At the MACE-MPA-0 (machine-learned potential) level, Sn3N4 (space group Fd-3m) (at 20 GPa) shows an enthalpy with the P63/m phase taken as zero of -537.6 meV/atom.
According to GFN1-xTB (tight binding), willemite-II trisilicon tetranitride (at 15 GPa) has an enthalpy with the P63/m phase taken as zero of 26.67 meV/atom.